Computed values

selenious anhydride (SeO2) (P2_12_12_1, #19), indium replacing selenium (In_{Se}), on 1 of 8 sublattice sites | r2SCAN+D3(BJ) | net spin moment of the cell 1 μB | largest spin moment on one atom 0.194 μB